| Formula | Space group | Case | Method | Remark | Result |
|---|---|---|---|---|---|
| monoclinic Ba2CaMoO6 | C2/m, no. 12 | - | AM05 | doubtful: it includes the strain energy of another functional's geometry | E_f -2.68 eV per atom |
| monoclinic PtCu | C2, no. 5 | - | EAM (force field) | - | V/N 12.8 Å^3/atom |
| tetragonal TiGeO4 | I41/amd, no. 141 | - | DFT-PBEsol | - | crystallographic density D_x 4.885 g/cm^3; unit cell dimension a 6.346 Å; unit-cell parameter c 6.228 Å; Ti-site bond length averaged over the 8 nearest neighbours 2.106 Å |
| cubic MnPt2Sn | Fm-3m, no. 225 | - | DFT-PBEsol | - | N(E) within ~0.2 eV of E_F 0.519 states/eV per atom; Fermi-surface average of v_F 6.458 10⁵ m/s; spin polarization near the Fermi level -23.73 %; max. atomic spin moment m_s 3.771 μ_B |
| La3Al15Zr5O37 | Cc | - | MACE-MPA-0 (machine-learned potential) | - | V/N 11.5 Å^3/atom |
| Sr2Cu2Cr2TeS5 | Pm | - | DFT-HSE06 | doubtful | electron effective mass 0.65 mₑ |
| orthorhombic Ru2AgCu3 | Amm2, no. 38 | uniaxial [001] strain of +3%, laterally clamped | DFT-PBEsol | - | N(E) within ~0.2 eV of E_F 1.149 states/eV per atom; strain energy 8.718 meV atom⁻¹; σ (uniaxial, tension positive) 6.607 GPa |
| rhombohedral Sc3Zr2N4 | R-3m, no. 166 | - | r²SCAN+SOC | - | V/N 13.2 Å^3/atom |
| monoclinic Mg8Pt4Pd2LiZn | P2/m, no. 10 | - | BEEF-vdW | - | calculated electronic band gap 0.00 eV |
| trigonal Sr6Pt2Au | P-31m, no. 162 | - | DFT-r2SCAN | - | E_f -0.67 eV per atom |
| W16AgAu | C2/m | - | DFT-HSE06 | - | calculated electronic band gap 0.00 eV |
| rhombohedral Sc8ZrN6 | R-3, no. 148 | at 3 gigapascals | DFT-PBEsol | - | V/N 13.6 Å^3/atom |